Within r2SCAN+rVV10, Ba<sub>4</sub>PdP<sub>2</sub> (space group I-42d, tetragonal) is found to have a shear modulus of 19 GPa and a Young's modulus of 48 GPa.
Mn<sub>5</sub>Fe<sub>2</sub> (space group C2/c, monoclinic) was studied in r2SCAN, where its shear modulus equals 39 GPa and its Young's modulus equals 103 GPa.
Within r2SCAN+rVV10, GeSi<sub>3</sub>S<sub>8</sub> (space group P-4, tetragonal) is found to have a shear modulus of 21 GPa and a Young's modulus of 52 GPa.
SrCoN (space group P4/mmm, tetragonal) was studied in r2SCAN, where its shear modulus equals 51 GPa and its Young's modulus equals 129 GPa.
KBa<sub>2</sub>P (space group R-3m, rhombohedral) was studied in r2SCAN, where its shear modulus equals 4 GPa and its Young's modulus equals 10 GPa.
Within r2SCAN+rVV10, rhodium monoboride (space group F-43m, cubic) is found to have a shear modulus of 41.6 GPa and a Young's modulus of 117 GPa.
Tm5Pb2Ge2 (space group Cmce) was studied in r2SCAN, where its shear modulus equals 36 GPa and its Young's modulus equals 91 GPa.
Within r2SCAN+rVV10, CsKAs (space group P6<sub>3</sub>/mmc, hexagonal) is found to have a shear modulus of 8 GPa and a Young's modulus of 22 GPa.
Within r2SCAN+rVV10, GeSi<sub>2</sub>As<sub>3</sub> (space group C2/m, monoclinic) is found to have a shear modulus of 23 GPa and a Young's modulus of 57 GPa.
Within r2SCAN+rVV10, Zn5O8H8Br6 (space group P-1) is found to have a shear modulus of 11 GPa and a Young's modulus of 30 GPa.
Within r2SCAN, Ca<sub>6</sub>Pd<sub>3</sub>PtO<sub>12</sub> (space group P-1, triclinic) is found to have a shear modulus of 48 GPa and a Young's modulus of 127 GPa.
calcium monoaluminate-II was studied in r2SCAN, where its shear modulus equals 49 GPa and its Young's modulus equals 124 GPa.
Within r2SCAN, Zr<sub>2</sub>GaC MAX phase is found to have a shear modulus of 95 GPa and a Young's modulus of 231 GPa.
MgZn<sub>2</sub>As<sub>2</sub> (space group P-3m1, trigonal) was studied in r2SCAN+rVV10, where its shear modulus equals 37 GPa and its Young's modulus equals 96 GPa.
Na<sub>4</sub>Li(CN<sub>2</sub>)<sub>2</sub>(N<sub>3</sub>) (space group I4/mmm, tetragonal) was studied in r2SCAN, where its shear modulus equals 23 GPa and its Young's modulus equals 60 GPa.
PdTa2O6 (space group Immm) was studied in r2SCAN+rVV10, where its shear modulus equals 103 GPa and its Young's modulus equals 268 GPa.